First-principles data

With AM05, we obtain for Ni4FeCrS8 (F-43m, No. 216) (remark: doubtful: it includes the strain energy of another functional's geometry) an enthalpy of formation of -0.38 eV/atom.
With WC, we obtain for ordered Pb2Hf0.5Zr0.5SnO6 (Amm2, No. 38) (remark: doubtful: it includes the strain energy of another functional's geometry) an enthalpy of formation of -1.97 eV/atom.
Calculations on ordered MoS1.5Se0.5 (P2_1/m, No. 11) with PET-MAD-S 1.6+D3(BJ) (machine-learned potential) yield an enthalpy of formation of -0.99 eV/atom.
Calculations on SnO2 (P6222) with WC yield an enthalpy of formation of -1.12 eV/atom. As measured, SnO2 (tetragonal, P42/mnm) has a formation enthalpy of -580.7 kJ/mol (298 K).
With PBE, we obtain for AlB2-type YSi2 (remark: doubtful: it includes the strain energy of another functional's geometry) an enthalpy of formation of -0.53 eV/atom.
With SevenNet-0+D3(BJ) (machine-learned potential), we obtain for Nb5TaO15 (P1, No. 1) an enthalpy of formation of -2.55 eV/atom.
Calculations on Fe2BaPAs (I4mm, No. 107) with WC (remark: doubtful: it includes the strain energy of another functional's geometry) yield an enthalpy of formation of -0.72 eV/atom.
With LDA, we obtain for MnP-type ZrTe (Pnma) an enthalpy of formation of -0.97 eV/atom.
Calculations on GaLaO3 (Imma, No. 74) with PBE yield an enthalpy of formation of -2.68 eV/atom.
Calculations on SnBeAs2 (R3m, No. 160) with MACE-MPA-0+D3(BJ) (machine-learned potential) yield an enthalpy of formation of -0.07 eV/atom.
With PBE, we obtain for ordered Ba0.5Sr0.5Zr0.5Ti0.5O3 (Pmmm, No. 47) (remark: doubtful: it includes the strain energy of another functional's geometry) an enthalpy of formation of -3.16 eV/atom.
With PBE+D3(BJ), we obtain for a free-standing 2D crystal of YOI (P4/nmm, No. 129) (1 layer) an enthalpy of formation of -2.91 eV/atom.
With PET-MAD-S 1.6 (machine-learned potential), we obtain for a free-standing 2D crystal of ordered PtS0.5Te0.5 (R3m, No. 160) (1 layer) (remark: doubtful: it includes the strain energy of another functional's geometry) an enthalpy of formation of -0.26 eV/atom.
Calculations on Lu2PBi (R-3m, No. 166) with PBEsol yield an enthalpy of formation of -1.14 eV/atom.
With r2SCAN, we obtain for ordered Sn0.125Si0.875 (P-43m, No. 215) (remark: doubtful: it includes the strain energy of another functional's geometry) an enthalpy of formation of 0.08 eV/atom.
With LDA, we obtain for ordered PbSnSe0.5S1.5 (Fmm2, No. 42) an enthalpy of formation of -0.54 eV/atom.